First-principles data

compound  case  method  remark  result
gaseous PCl2(NiPr2)⁺  doublet, cation of: dichloro(diisopropylamino)phosphine  ωB97X-D3(BJ)  the ion is at best metastable  zero-point energy 5.482 eV
Pt segregant at the O-terminated Rh(111)/SiO2(0001) coincidence interface (SiO2 as α-quartz)  solute occupying the most open Rh site, one per 0.81 nm², surface cells matched 13:4, rotated by 13.9°, SiO2 strained -1.5% and -1.5%  r2SCAN  not checked against measurements; an idealized interface, with no sites tried inside the SiO2  energy of the segregated solute minus that of the solute on a substitutional site in bulk Rh -0.14 eV
Al(C2H5)3 adsorbed on Al-terminated RuAl(100) precovered with 1.9 chd per nm²  1.61 nm² cell, chd: 1,3-cyclohexadiene  r2SCAN+rVV10//rev-vdW-DF2  the same calculation in rev-vdW-DF2 missed its lab check on clean surfaces  binding energy to the surface (negative if bound) -1.94 eV
In-Ga-Zn oxide (amorphous, 2:1:2 metal atomic ratio)  O atom (neighbours Zn at 2.01 Å (which has 4 O), In at 2.10 Å (4 O), In at 2.23 Å (5 O), In at 2.28 Å (6 O)), defect-free, melt-quenched sample 6, broadened by 1 eV, energy scale aligned to the experimental peak of ZnO  r2SCAN with half a core hole  such values missed their lab check; a learned potential made the glass  O K-edge XANES onset energy at σ = 0.25 Mb 531.41 eV; intensity-weighted mean energy of the O K-edge absorption (528–548 eV) 538.48 eV; 1st peak energy in O K-XANES (of 3 peaks) 533.9 eV; energy of the 2nd of 3 peaks in the O K-edge XANES 539.0 eV; position of the 3rd of 3 oxygen K-edge X-ray absorption peaks 544.1 eV
β-Ga2O3  Hf on the Ga site complexed with Ca on the Ga site, ground-state structure at each charge state q  HSE06  not checked against measurements  ΔE^f (q = 0, hydrostatic, ΔV/V0 = -1.5%) 351 meV; ΔE^f (q = 0, hydrostatic, ΔV/V0 = +1.5%) -345 meV; strain-induced shift in formation energy under -2% in-plane biaxial strain on (001), charge state q = 0 668 meV; strain-induced shift in formation energy under +2% in-plane biaxial strain on (001), charge state q = 0 -692 meV; strain-induced shift in formation energy for charge state q = 0, uniaxial stress along [100], ε = -1% 74 meV; strain-induced shift in formation energy for charge state q = 0, uniaxial stress along [100], ε = +1% -73 meV
P-substituted CdTe (F-43m, 3.12% P occupancy on the Te site, 4.5×10²⁰ cm⁻³)  ordered doping with neutral centers, lattice parameters constrained to undoped r2SCAN+rVV10 values, excluding spin-orbit coupling  r2SCAN  not checked against measurements  Fermi level penetration into the valence band (rigid bands of the pure host, same hole density) 0.126 eV; Fermi-level DOS of the undoped crystal in the rigid-band approximation (RBA) at the same hole density p 5.4e+21 per eV per cm³
4H-CSi  vanadium on the Si site complexed with a Si antisite on the C site, 4H polytype, charge -1, spin 1, on the quasi-cubic site of C and the quasi-cubic site of Si, about C3v symmetry, nucleus: Si with 4 C at 1.83 to 1.94 Å and 1 V at 2.64 Å, 2.64 Å from the atom with the most spin, mean of 3 alike  PBEsol on HSE06 geometries  the isotropic part lacks core polarization  ²⁹Si isotropic hyperfine coupling constant -12.6 MHz; anisotropic ²⁹Si hyperfine constant b (A∥ = a + 2b) -0.23 MHz
reaction Ta((CH3)3CN)(N(CH3)2)2(NH2)* → Ta((CH3)3CN)(N(CH3)2)(NH2)* + N(CH3)2* on N-terminated ε-TaN(10-11)  -  rev-vdW-DF2  this method missed its lab check  ETS − EIS, with the adsorbed reactant as initial state 0.42 eV